When the (11-20) surface of LaTlSeTe (R3m) (4.5 Å film) is calculated with LDA, the ionization potential (IP) is 5.18 eV.
We ran r2SCAN on tetragonal Sr₃Cu₂O₇ (I4/mmm, tetragonal) and found that its DOS within ~0.4 eV of EF is 0.485 states/eV per atom.
We ran EAM (force field) on orthorhombic TaCu₂Co₃Al₃ (Amm2, orthorhombic) (remark: doubtful: it relaxed to a cell whose proportions differ from the given one's by over 8%) and found that its Hill shear modulus is 13.61 GPa, its polycrystalline Young's modulus (Hill) is 39.00 GPa, its Γ-point frequency of the computational cell's topmost phonon branch is 307.8 1/cm, its isotropic Poisson ratio (VRH) is 0.432, its polycrystalline P-wave velocity is 3.905 km/s and its polycrystalline transverse sound velocity is 1.348 km/s.
When a substitutional In impurity at the Si site in tetragonal Hf₂Si (dihafnium silicide) (I4/mcm, tetragonal) (on 1 of 8 sublattice sites) is calculated with HSE06, the DOS within ~0.4 eV of EF is 0.351 states/eV per atom.
We ran r2SCAN on orthorhombic Ta₂Ni₂GeSi (0 1 0) (Pmc2₁, orthorhombic) (film 14.1 angstroms in thickness) and found that its work function is 4.32 eV.
We ran r2SCAN on rhombohedral Cr₂Pd₂C (10-11) (R-3m, rhombohedral) (film 4.8 angstroms in thickness) (remark: doubtful) and found that its magnetic moment is 0.35 μB/atom.
When the (010) surface of Na2UO3 (C2/m) (15.3 Å film) is calculated with PBEsol (remark: doubtful), the work function is 2.36 eV.
We ran SCAN+rVV10 on a substitutional In impurity at the Ir site in A15 Mo₃Ir (on 1 of 8 sublattice sites) and found that its substitution energy E_sub is 1.49 eV.